Computed values

formula, system, method, remark, initial-state O 1s core-level binding energy shift relative to the O average in the defect-free film [eV], initial-state chemical shift of the O 1s XPS binding energy from the same atom's defect-free value [eV]
amorphous InGaZnO4, "O atom (bonded to 3 In and 1 Ga; 2.97 Å from the defect) at an O vacancy holding one H (charge +1; as H on metal; the missing O was bonded to 3 In and 1 Zn; nearest metals Zn at 2.1 Å, In at 2.1 Å, In at 2.6 Å, In at 2.8 Å and Ga at 3.0 Å)", DFT (r2SCAN), "not checked against measurements; a learned potential made the glass; the structure isn't a minimum in HSE06; without the cell's charged background, about 0.2 eV higher per unit of positive charge; with the core hole its sign may differ", 0.19, 0.08